DFT results

According to r2SCAN, Cu2GeLa2Mg2Si3 (C2) has an energy of formation of -0.53 eV per atom.
According to PBEsol, Ag5Pd (P-62m) has an energy of formation of -0.03 eV per atom.
At the PET-OMAD-S (machine-learned potential) level, CdPb3S3Se (Pmmm) shows an energy of formation of -0.51 eV per atom.
At the vdW-DF2 level, Br2HK (R-3m) (remark: doubtful: it relaxed to a cell whose proportions differ from the given one's by over 8%) shows an energy of formation of -1.25 eV per atom.
At the rSCAN level, AlInN4Sc2 (P3m1) (remark: doubtful: it includes the strain energy of another functional's geometry) shows an energy of formation of -1.31 eV per atom.
At the HSE06 level, barium indium oxide (P4/mmm) shows an energy of formation of -2.06 eV per atom.
At the PET-OMAD-S (machine-learned potential) level, AlIn5P6 (P3m1) shows an energy of formation of -0.25 eV per atom.
At the HSE06 level, Cu4MgTi (F-43m) shows an energy of formation of 0.00 eV per atom.
At the rSCAN level, In3Ti5 (Cmmm) (remark: doubtful: it includes the strain energy of another functional's geometry) shows an energy of formation of -0.18 eV per atom.
According to PBEsol, MgTe5Zn4 (I-4m2) has an energy of formation of -0.47 eV per atom.
According to HSE06+D3(BJ), S4Se2Sn3 (P3m1) (remark: doubtful: it includes the strain energy of another functional's geometry) has an energy of formation of -0.53 eV per atom.
At the r2SCAN+rVV10 level, Be4Hg2S3Se3 (P3m1) (remark: doubtful: it includes the strain energy of another functional's geometry) shows an energy of formation of -0.71 eV per atom.
At the PBEsol level, Lu4Pd3PtBi4 (P-43m) shows an energy of formation of -0.91 eV per atom.
At the HSE06 level, Mg4O5Ta (I4/m) shows an energy of formation of -2.17 eV per atom.
According to PET-OMAD-S (machine-learned potential), Sc3Zr (P4/mmm) has an energy of formation of 0.02 eV per atom.
At the PBEsol level, MgS5Sn4 (R-3m) shows an energy of formation of -0.63 eV per atom.
At the rev-vdW-DF2 level, TaTiRu3 (Cmcm) (remark: doubtful: it includes the strain energy of another functional's geometry) shows an energy of formation of -0.38 eV per atom.
At the HSE06 level, AlGe2LaRu2 (P4mm) shows an energy of formation of -0.60 eV per atom.
According to HSE06, As2Ga4PSb (Amm2) (remark: doubtful: it includes the strain energy of another functional's geometry) has an energy of formation of -0.38 eV per atom.
At the r2SCAN+D3(BJ)-ATM level, MoP2V (Imm2) shows an energy of formation of -0.83 eV per atom.
At the BEEF-vdW level, GeMo2Si7W2 (P4mm) shows an energy of formation of -0.33 eV per atom.
At the LDA level, In2Te2BrI (Cm) shows an energy of formation of -0.62 eV per atom.
At the r2SCAN level, CuIrSi2Zn4 (P-6m2) shows an energy of formation of -0.14 eV per atom.
At the r2SCAN level, Al3As2CuSe2 (P-4m2) shows an energy of formation of -0.68 eV per atom.